| formula | symmetry | system | theory | remark | result |
|---|---|---|---|---|---|
| wet etching of the Si-N bond in SiF2-NH of the ring cluster SiF2NH(SiH2NH)3 (silicon nitride model) by HF and H3O⁺ | - | associative reaction path, 1 M etchant as a preformed complex, 3 added explicit waters | LC-ωPBE-D3(BJ)/SMD//B3LYP-D4 | this method missed its lab check; no saddle was found, so a constrained structure stands in for it | ΔG(separated reactants → Si-N cleavage TS3) at 25 °C 4.4 kJ/mol |
| Ga-Zn-O in the amorphous phase (Ga:Zn at. ratio 5:1) | - | O atom (bonded to 3 Ga; 2.63 Å from the defect) at an O vacancy (charge +2; the missing O was bonded to 3 Ga; nearest metals Ga at 1.5 Å, Ga at 2.0 Å, Ga at 2.8 Å, Ga at 3.0 Å and Ga at 3.4 Å) | r2SCAN | such values missed their lab check; a learned potential made the glass | NQCC C_Q for ¹⁷O 4.68 MHz; quadrupolar asymmetry 0.40 |
| adsorbate-free Co (0001) facet | - | C atom (in C2H5N; bonded to 2 H and N, and to 2 Co of the surface) of the adsorbed product of the step NMe2* → MeN=CH2* + H* (earlier: NMe2 is adsorbed alone), adsorption density 1.19 nm⁻² | RPBE ΔSCF on r2SCAN+rVV10 geometries | not checked against measurements; the product may have lower forms | core-level C 1s binding-energy shift (relative to C bonded to 3 H and N in gaseous HNMe2, after adding the adsorbate-free surface's work function) -1.68 eV |
| reaction of adsorbed Ti(CH3)Cl3 with adsorbed SiCl3 to adsorbed Ti(CH3)Cl2 and adsorbed SiCl4 on Si-terminated C49-TiSi2(021) (axes a < c < b) | - | - | rev-vdW-DF2 | this method missed its lab check; an adsorbed state has a lower form, perhaps behind a barrier; the path may rise further; only an estimate, as no saddle converged; further bonds break past the saddle | reaction barrier referenced to the separately adsorbed reactants 0.21 eV |
| a single Ir adatom on bare α-quartz SiO2(0001), closed by siloxane bridges | - | - | HSE06//r2SCAN+rVV10 | the same calculation in r2SCAN+rVV10 missed its lab check on barriers; it may desorb before it hops | lowest hopping diffusion barrier 0.884 eV |
| single Sb adatom on monolayer WS2 | - | - | r2SCAN+rVV10 | not checked against measurements | adatom adsorption energy E_ads (gas-phase atom as zero, negative if bound) -0.235 eV |
| reaction Mo((CH3)3CN)2(N(CH3)2)2* → Mo(CH3C(CH2)(CH3)N)((CH3)3CN)(N(CH3)2)2* + H* on Si-terminated tetragonal MoSi2(112) precovered with 4.8 Cl per nm² | - | simulation cell of 1.65 nm² in the surface plane | harmonic transition-state theory on optB88-vdW//rev-vdW-DF2 | the same calculation in rev-vdW-DF2 missed its lab check on clean surfaces' barriers; the surface itself rearranges; the layer rearranges into a higher form than its reference, and a lower one may exist; may be too fast, as any rise to the separated fragments isn't counted | decadic logarithm of the forward rate coefficient in s⁻¹ at 200 °C -7.3; decadic logarithm of the forward rate coefficient in s⁻¹ at 300 °C -3.7; decadic logarithm of the forward rate coefficient in s⁻¹ at 400 °C -1.2; log10 of the reactive sticking probability at 300 °C, assuming no blocking by the layer -13.0 |
| the reaction Hf(NH3)F2* → HfF2* + NH3* on Hf/N-terminated HfN(100) | - | - | harmonic transition-state theory on optB88-vdW//rev-vdW-DF2 | the same calculation in rev-vdW-DF2 missed its lab check on barriers | decadic logarithm of the forward rate coefficient in s⁻¹ at 200 °C 3.3; decadic logarithm of the forward rate coefficient in s⁻¹ at 300 °C 5.0; decadic logarithm of the forward rate coefficient in s⁻¹ at 400 °C 6.2; log10 of the reverse rate constant in s⁻¹ at 300 °C, per site at unit coverages 5.7 |
| a single Au adatom on Nb(100) | - | - | RPBE | the same calculation in r2SCAN+rVV10 missed its lab check on metal adatoms | adatom adsorption energy E_ads (gas-phase atom as zero, negative if bound) -3.641 eV |
| bare Ge(100) in the p(2×2) buckled-dimer reconstruction | - | N atom (bonded to H and 2 C, and to Ge of the surface) of intact adsorbed HNMe2, adsorption density 0.78 nm⁻² | r2SCAN+rVV10 | - | interatomic distance between bonded N and H atoms 1.02 Å; interatomic distance between bonded N and C atoms 1.48 Å; r(N_ads–Ge_surf) 2.09 Å; height above the topmost non-hydrogen atom of the adsorbate-free surface 1.3 Å |
| β-Si3N4 | P63/m | B on Si's site next to Ge on Si's site, in its lowest form at each charge | r2SCAN | not checked against measurements | charge-state -1 relaxation volume, Fermi level pinned to the valence band edge -2.9 Å^3; Ω_rel for q = -1 with E_F at the conduction-band minimum -5.2 Å^3; strain derivative of the defect formation energy, dE_f/dε, for biaxial tension in the (001) plane, q = -1, E_F at the VBM 77 meV/%; strain derivative of the defect formation energy for uniaxial stress along [100] (tensile strain positive), charge state -1, E_F at the VBM, minimum over defect orientations 17 meV/%; max ∂E_form/∂ε for [100] uniaxial stress, tension positive, maximum taken over orientations, charge state q = -1, ε_F = VBM 30 meV/% |
| MoCl5 adsorbed on Si-terminated Mo3Si(110) precovered with 14.8 H per nm² | - | 1.35 nm² cell | rev-vdW-DF2 | this method missed its lab check on clean surfaces; the layer rearranges into a higher form than its reference, and a lower one may exist | chemisorption or physisorption energy (negative if bound) -3.21 eV |
| SiH2I2 on an otherwise clean Ni(111) surface | - | undissociated, 1.20 molecules/nm² | r2SCAN+rVV10 | at best metastable, as a reacted form is lower in r2SCAN+rVV10 | Bader net charge on the adsorbed molecule or its fragments 0.05 e; ΔΦ -1.27 eV; absolute net spin population of the adsorbate from Hirshfeld analysis 0.03 μ_B |
| cubic SrTiO3 (Pm-3m) with Ge on 12.5% of the Ti sites (2.1×10²¹ cm⁻³) | - | periodic array of neutral dopants, at the undoped r2SCAN lattice, no spin-orbit coupling | LAK on r2SCAN geometries | not checked against measurements | scattering potential of the dopant for conduction electrons (product of cell volume and r.m.s. matrix element, wave vector change 0.80 Å⁻¹, 0.09 eV from the band edge) 81 eV Å³ |
| In-Zn-O in the amorphous phase (In:Zn at. ratio 5:1) | - | O atom (bonded to 2 In and 1 Zn; 3.97 Å from the defect) at interstitial H (charge -1; as H on metal; nearest metals In at 1.8 Å, In at 1.9 Å, In at 2.1 Å, Zn at 3.1 Å and In at 3.4 Å) | r2SCAN | not checked against measurements; a learned potential made the glass; the structure isn't a minimum in HSE06; usually not the lowest form at this charge; without the cell's charged background, about 0.2 eV higher per unit of positive charge; with the core hole its sign may differ | initial-state O 1s core-level shift (CLS) from the mean O binding energy in the defect-free film 0.17 eV; initial-state O 1s core-level binding energy shift relative to the same atom in the defect-free structure -0.22 eV |
| gas-phase ion-pair formation e⁻ + Ge(MeCp)2 → Ge(MeCp)⁺ + MeCp⁻ + e⁻ | - | - | ωB97M-V//ωB97X-D3(BJ) | not checked against measurements | thermochemical onset at 0 K 5.92 eV |
| p(2×2) buckled-dimer reconstruction of clean Si(100) | - | etch step CF3I(g) → CF3 (on 1 Si) + I (on 1 Si) (CF3I breaking its C-I bond), periodic slab with a lateral area of 1.18 nm² | RPBE//r2SCAN+rVV10 | not checked against measurements | adsorption energy of the pre-reaction complex (negative if exothermic) -0.20 eV; relative energy of the product (separated reactants = 0) -2.34 eV; energy of the same dissociation relative to the separated reactants, product in its lowest-energy structure found even if bonded otherwise than in the equation -2.68 eV |
| zincblende GaAs | - | O_As-Be_Ga associate, charge 0, atom: Be with 3 As at 2.21 Å, part of the defect | r2SCAN | - | ground-state Bader charge of Be 1.55 e |
| the first transition state in the aqueous cleavage of the Si-Si bond of SiHF2-SiH3 (a cluster model of silicon) by HF2⁻ with NH4⁺ | - | 3 further explicit waters, etchant at 1 mol/L, its parts already together, associative path; at this point: Si-F forms | B3LYP-D4/C-PCM | - | internuclear distance of the scissile Si–Si bond to the leaving group 2.338 Å; magnitude of the imaginary frequency ν‡ 57 cm^-1; forming Si–F bond distance 2.244 Å; forming bond–leaving group bond angle 80 degrees |
| In-Ga-O in the amorphous phase (In:Ga at. ratio 1:5) | - | O atom (bonded to 1 In and 2 Ga at 1.83 to 2.13 Å), defect-free, melt-quenched sample 7 | HSE06 on r2SCAN geometries | such values missed their lab check; a learned potential made the glass; the sign means little, as η is near 1 | NQCC C_Q for ¹⁷O -4.11 MHz |
| ordered Hf0.5Zr0.5O2 | No. 7 | Y_Zr-Y_Zr associate, ordered alloy, lowest-energy configuration for each charge state | HSE06 | the pair may not be bound; not checked against measurements | P_min (q = -2, E_F at VBM), lowest principal value of the elastic dipole tensor P_ij (P > 0 for expansion) 11.8 eV; second-largest principal value of the elastic dipole tensor P_ij at q = -2 with the Fermi level at the valence band edge (positive sign for expansion) 22.5 eV; P_max(q = -2, E_F = E_VBM), largest eigenvalue of the elastic dipole tensor (positive = expansion) 23.8 eV |
| gas-phase reaction Ta((CH3)3CN)(N(CH3)2)3 + Si2H6 → Ta(SiH3NC(CH3)3)(N(CH3)2)3(SiH3) | - | - | transition-state theory with Eckart tunneling on PBE0-D3(BJ)//ωB97X-D3(BJ) | not checked against measurements; a lower saddle may exist; may be far slower at low pressure | common logarithm of the high-pressure limiting rate coefficient in cm³ molecule⁻¹ s⁻¹ at 100 °C -32.5; common logarithm of the high-pressure limiting rate coefficient in cm³ molecule⁻¹ s⁻¹ at 200 °C -28.9; common logarithm of the high-pressure limiting rate coefficient in cm³ molecule⁻¹ s⁻¹ at 300 °C -26.6; common logarithm of the high-pressure limiting rate coefficient in cm³ molecule⁻¹ s⁻¹ at 400 °C -24.9 |
| bare diamond(100) with symmetric dimers (2×1) | - | etch step CF4(g) → CF3 (on 1 C) + F (on 1 C) (CF4 breaking its C-F bond), periodic slab with a lateral area of 1.01 nm² | transition-state theory on r2SCAN+rVV10 | not checked against measurements; r2SCAN+rVV10's magnetism here may be an artefact | base-10 logarithm of the reaction rate in s⁻¹ per unoccupied site, starting from the gaseous reactant at 1 Torr and 25 °C -27.1; base-10 logarithm of the reaction rate in s⁻¹ per unoccupied site, starting from the gaseous reactant at 1 Torr and 250 °C -14.0; base-10 logarithm of the reaction rate in s⁻¹ per unoccupied site, starting from the gaseous reactant at 1 Torr and 600 °C -6.8; log10(k/s⁻¹) for barrier crossing from the adsorbed state at 25 °C -20.4; log10(k/s⁻¹) for barrier crossing from the adsorbed state at 250 °C -6.0 |
| CO adsorbed on bare GaP(110) | - | coverage 0.80 per nm², intact | RPBE-D3//r2SCAN+rVV10 | the same calculation in r2SCAN+rVV10 missed its lab check | E_slab+ads − E_slab − E_ads,free -0.35 eV |